HSE06 on r2SCAN geometries run on amorphous InGaZnO4, O atom (bonded to 2 In, 1 Ga and 1 Zn; 3.92 Å from the defect) at interstitial H (charge +1; as a hydroxyl; nearest metals In at 2.4 Å, Zn at 2.5 Å, Zn at 2.6 Å, In at 2.6 Å and Ga at 2.7 Å) (remark: such values missed their lab check; a learned potential made the glass) finished: quadrupole coupling C_Q of ¹⁷O = -2.75 MHz
r2SCAN run on peroxide O-O dimer (self-trapped holes, defect charge +2) in amorphous In-Zn-O (1:1 In:Zn), on atoms within a few Å of an O site at the top of the valence band, originally bonded to Zn at 1.97 Å, Zn at 2.05 Å, In at 2.15 Å, In at 2.19 Å, Fermi level at the conduction band minimum, against the perfect film (remark: a learned potential made the glass; not checked against measurements, and a related check on crystals missed; one site in one model; includes a lasting rearrangement of the glass) finished: formation energy (charge +2) = 1.80 eV
r2SCAN+rVV10 run on a-Si3N4 with an areal density of 4.3 per nm² for NH2 and 4.3 per nm² for NH, reaction [C8H17O3P]H* + RuO4 → [C8H17O3P]ORuO2(OH)* at a full inhibitor layer of octylphosphonic acid (bound by OctPO3H2 + NH2* → PC8H18O3* + NH3; 4.3 per nm²), less one molecule per cell,, 1.16 nm² periodic slab model (remark: not checked against measurements; its edge-sharing tetrahedra may be unusually reactive; one patch of a glass that a learned potential made; the reference layer relaxed to a lower form; the slab has a lower form) finished: reaction energy (from the separated reactants to the adsorbed products) = -1.30 eV
r2SCAN molecular dynamics run on (0001)-oriented ruthenium with 4.0 × 10¹⁴ chlorine atoms/cm² added to its bare surface, recoil ejection of Cl from the surface, outermost Cl atom with 3 Cl-Ru bonds to the surface, 4.087 eV recoil along the outward surface normal, 0.76 nm² cell, 0 K, single trajectory finished: kinetic energy of the Cl along the normal (at 12.94 fs) = 3.29 eV, kinetic energy of the Cl along the normal (at 24.23 fs) = 2.41 eV, kinetic energy of the Cl along the normal (at 40.61 fs) = 1.53 eV, kinetic energy of the Cl along the normal (at 61.39 fs) = 0.94 eV, kinetic energy of the Cl along the normal (at 82.69 fs) = 0.66 eV
DD-PBE0 + transition-state theory with r2SCAN prefactors run on interstitial hydrogen in amorphous gallium zinc oxide (Ga:Zn = 1:1), model 5 (162 atoms/cell) (remark: a learned potential made the glass; the activation energy is too high, to judge by measurements) finished: log10 of the defect's diffusivity in cm²/s (charge +1, at 100 °C) = -15.7, log10 of the defect's diffusivity in cm²/s (charge +1, at 200 °C) = -12.9, log10 of the defect's diffusivity in cm²/s (charge +1, at 300 °C) = -11.0, log10 of the defect's diffusivity in cm²/s (charge +1, at 400 °C) = -9.7
r2SCAN run on gallium zinc oxide (amorphous, 1 Ga per 2 Zn), Zn atom (neighbours O at 1.95, 2.04, 2.06 and 2.08 Å; nearest metal Zn at 2.92 Å; 4.07 Å from the defect) at an O vacancy holding one H (charge 0; as H on metal; the missing O was bonded to 4 Zn; nearest metals Zn at 1.7 Å, Zn at 2.0 Å, Zn at 2.3 Å, Zn at 2.7 Å and Zn at 3.2 Å) (remark: not checked against measurements; a learned potential made the glass; it may ionize in a larger cell; the isotropic part lacks core polarization; this form is never the stable one in HSE06) finished: isotropic ⁶⁷Zn hyperfine coupling = 8.1 MHz, principal ⁶⁷Zn hyperfine value (smallest in size) = 4.8 MHz, principal ⁶⁷Zn hyperfine value (middle in size) = 8.1 MHz, principal ⁶⁷Zn hyperfine value (largest in size) = 11.3 MHz
r2SCAN+rVV10 run on adsorbed titanium cluster of 2 atoms on clean GaN(10-10) (remark: this method missed its lab check; reactions weren't searched for, so a lower one may exist) finished: energy of a form that breaks surface bonds, relative to the lowest intact form = -0.84 eV
RPBE//r2SCAN+rVV10 run on α-cristobalite SiO2(101) with 4.9 single silanols per nm², reaction O-H* + B(OEt)3 → O-B(OEt)2* + EtOH (first ligand exchange), 1.63 nm² cell (remark: r2SCAN+rVV10 missed its lab check on barriers; a higher saddle may lie on the way) finished: activation barrier (from the adsorbed state) = 1.42 eV, transition-state energy (relative to the separated reactants) = 1.54 eV, reverse barrier (from the adsorbed products) = 0.95 eV, overall barrier (largest rise from any state to a later one, desorption included) = 1.54 eV
HSE06+D3(BJ)//r2SCAN+rVV10 run on adsorbed Mg cluster of size n = 6 on Si(111) whose top Si atoms each carry one H, most stable structure located, not reacted with the substrate (remark: the same calculation in r2SCAN+rVV10 missed its lab check; a larger cell may hold a lower, longer shape; rests on an intact structure that is metastable against reacting with the surface) finished: energy to split into adsorbed clusters of 4 and 2 atoms = 0.81 eV
RPBE ΔSCF on r2SCAN+rVV10 geometries run on bare TiN(100), N atom (bonded to 2 C and Hf, and to Ti of the surface; N-C 1.46 to 1.47 Å, N-Hf 2.20 Å, N-surface Ti 2.29 Å; one of 2 alike) of intact adsorbed Hf(NMe2)4, coverage 0.86 per nm² (remark: its lab check passed, but had no case like this; the hole is probably overscreened in this small cell) finished: core-level N 1s binding energy (from the Fermi level, calibrated to one measured line) = 399.15 eV, core-level N 1s binding-energy shift (relative to the substrate's own line) = 1.93 eV
ωB97M-V/C-PCM//B3LYP-D4 run on aqueous-phase Si–O bond scission in the SiO2 cluster model SiF3-OSi(OH)3 by HF in the presence of acetic acid, with 3 extra water molecules treated explicitly, 1 mol L⁻¹ preassembled etchant, via an associative pathway (remark: this method missed its lab check) finished: Gibbs energy of the reactant complex relative to the separated reactants (25 °C) = 20.3 kJ/mol, Gibbs energy of the first transition state relative to the separated reactants (Si-F forms and H transfer, 25 °C) = 33.6 kJ/mol, Gibbs energy of the first intermediate relative to the separated reactants (adduct, 25 °C) = 12.4 kJ/mol, Gibbs energy of the second transition state relative to the separated reactants (Si-O forms, 25 °C) = 28.7 kJ/mol, Gibbs energy of the second intermediate relative to the separated reactants (adduct, 25 °C) = 17.4 kJ/mol, Gibbs energy of the third transition state relative to the separated reactants (H transfer, 25 °C) = 19.0 kJ/mol
r2SCAN+rVV10 run on C2H2 on the hydroxylated (-111) facet of monoclinic-phase HfO2 bearing both terminal (2.3 nm⁻²) and bridging (2.3 nm⁻²) OH, intact molecule, surface coverage 0.76 nm^-2 (remark: a bond of the surface opens; some Bader basins are ill defined) finished: net Bader charge on the adsorbate = -0.05 e
r2SCAN+rVV10//rev-vdW-DF2 run on SiH2Cl2(a) → SiH2Cl(a) + Cl(a) on the Co(0001) facet (remark: the same calculation in rev-vdW-DF2 missed its lab check; it probably has a faster way to split; only an estimate, as no saddle converged; a reactant or product has no intact minimum) finished: energy of the transition state relative to the gas-phase reactant = -0.32 eV
rev-vdW-DF2 run on CH2C(O)CHNCH2O adsorbed on the Cu(111) surface finished: shortest bond from adsorbate O to surface Cu = 2.01 Å, shortest bond from adsorbate N to surface Cu = 2.02 Å, longest C-C bond length within the adsorbate = 1.46 Å, longest C-O bond length within the adsorbate = 1.38 Å, longest C-N bond length within the adsorbate = 1.49 Å
RPBE run on lone Cu adatom on two epitaxial Ag monolayers strained to the in-plane lattice of the underlying Mo(110) (remark: not checked against measurements; the added element's arrangement is assumed) finished: barrier for exchange with a surface atom = 0.391 eV
transition-state theory on ωB97M-V//r2SCAN+rVV10 run on amorphous Al2O3 with 7.2 OH per nm², reaction C2F3O2* + H2 → CF3COOH + H* at a full inhibitor layer of CF3COOH (bound by CF3COOH + OH* → C2O2F3* + H2O; 3.6 per nm²), 1.11 nm² cell, gas at 10 Pa (remark: r2SCAN+rVV10 missed its lab check on layers' densities and losses; one patch of a glass that a learned potential made; the slab has a lower form) finished: Arrhenius activation energy of the reaction from the adsorbed state (250 °C) = 2.04 eV, log10 of the rate constant of the reaction from the adsorbed state in s⁻¹ (250 °C) = -8.3, log10 of the reverse rate constant in s⁻¹ (250 °C) = 6.3, Arrhenius activation energy of desorption of the gaseous product (250 °C) = 0.78 eV, log10 of the rate constant of desorption of the gaseous product in s⁻¹ (250 °C) = 9.6, log10 of the reaction probability per collision (250 °C) = -21.3
r2SCAN+rVV10 run on m-phase ZrO2 (P21/c) with a germanium content of 9.38% of all cations, fully relaxed, single Zr29Ge3O64 SQS (remark: the monoclinic phase is strongly distorted) finished: mean static permittivity (at fixed strain) = 19.9, lowest principal static permittivity (at fixed strain) = 16.9, middle principal static permittivity (at fixed strain) = 20.4, highest principal static permittivity (at fixed strain) = 22.4
a collision-limit estimate on CCSD(T)//PBE0-D3(BJ) run on gas-phase reaction TiCl2(OH)2 → TiCl(OH)2 + Cl (remark: not checked against measurements) finished: log10 of an upper bound on the high-pressure rate constant in s⁻¹ (200 °C) = -25.9, log10 of an upper bound on the high-pressure rate constant in s⁻¹ (300 °C) = -18.4, log10 of an upper bound on the high-pressure rate constant in s⁻¹ (400 °C) = -13.1
binary-encounter-Bethe (BEB) theory on Hartree-Fock orbitals with an ωB97M-V threshold run on gaseous Pt(CO)2(PH3), name: dicarbonyl(phosphine)platinum (remark: not checked against measurements; Hartree-Fock's electronic state may differ from DFT's) finished: peak total electron-impact ionization cross section = 15.5 Å², electron energy at the peak of the ionization cross section = 80 eV
HSE06 on r2SCAN+rVV10 geometries run on few-layer MoS2 (7 layers, AbA BcB CaC AbA BcB CaC AbA stacking order), stacking notation starts at the bottom, capitals mark anions (remark: not checked against measurements) finished: share of the valence band maximum on layer 6 from the bottom = 40 %, share of the valence band maximum on layer 7 from the bottom = 13 %, conduction band minimum relative to the vacuum above (at K) = -4.519 eV, share of the conduction band minimum on layer 1 from the bottom = 100 %, share of the conduction band minimum on layer 2 from the bottom = 0.00 %, share of the conduction band minimum on layer 3 from the bottom = 0.00 %
RPBE-D3//r2SCAN+rVV10 run on AlCl3 on fluorinated r-SnO2(110) with terminal and bridging F densities of 4.7 and 4.7 nm⁻², intact molecule, surface coverage 0.78 nm^-2 (remark: not checked against measurements; the gap nearly closes, so it's sensitive to the cell and method; depends on the slab's thickness; at best metastable, as a reacted form is lower in r2SCAN+rVV10) finished: adsorption energy (against half a free Al2Cl6 molecule) = -0.42 eV
LAK + Boltzmann transport with a constant mean free path run on ZrMoSi in Pnma, r2SCAN structure, axes b < a < c (remark: not checked against measurements) finished: transverse orbital magnetoresistance Δρ/ρ (averaged over three axes, with field times mean free path at 100 T nm) = 3.2 %, transverse orbital magnetoresistance Δρ/ρ (averaged over three axes, with field times mean free path at 1000 T nm) = 83 %, longitudinal orbital magnetoresistance Δρ/ρ (averaged over three axes, with field times mean free path at 100 T nm) = 1.3 %, longitudinal orbital magnetoresistance Δρ/ρ (averaged over three axes, with field times mean free path at 1000 T nm) = 26 %
rev-vdW-DF2 run on cyclo[C(CHCH)CHCHCHCH]* on Ir(111) (remark: this method missed its lab check) finished: formation energy (against CH4(g) and H2(g)) = 5.56 eV